When a neutral Au vacancy (next to 3 Au) in Sr2Au3Ga (Pmm2) (24-atom cell) is calculated with HSE06, the electronic density of states near the Fermi level (within about 0.4 eV) is 0.450 states/eV per atom.
When Mg3InLa2PtLi (Cm) is calculated with HSEsol (remark: doubtful: it includes the strain energy of another functional's geometry), the ΔE_mix vs. Amm2 Mg4La2PtLi and Amm2 In4La2PtLi is -11.84 meV atom⁻¹.
When monoclinic Co3Ni2AgAl15 (Cm, monoclinic) is calculated with r2SCAN (remark: doubtful: it includes the strain energy of another functional's geometry), the ΔE_mix vs. R3m CoNiAl5 and R3m CoAgAl5 is 14.13 meV atom⁻¹.
When monoclinic RbHgF2Br (110) (P2_1/m, monoclinic) (15.6 Å thick film) is calculated with LDA, the calculated energy gap is 2.52 eV.
When monoclinic BaNiPtP3 (P2_1/c, monoclinic) is calculated with PBEsol, the electronic density of states near the Fermi level (within about 0.4 eV) is 0.269 states/eV per atom and the ΔE_mix vs. P21/c BaPt2P3 and P21/c BaNi2P3 is 26.78 meV atom⁻¹.
When Nb on the Au site (Nb_{Au}) in β-Ti3Au (Pm-3n, cubic) (1 in every 8 substituted) is calculated with PBEsol, the electronic density of states near the Fermi level (within about 0.4 eV) is 1.204 states/eV per atom.
When Ga substituting for Ge in Y3Al4Ge2 (P31m) (1 in 6) is calculated with r2SCAN, the energy of substitution is 0.20 eV.
We ran HSE06 on orthorhombic Ca3FeN3 (001) (Cmcm, orthorhombic) (12.4 Å thick film) and found that its maximum local spin moment is 2.421 μB.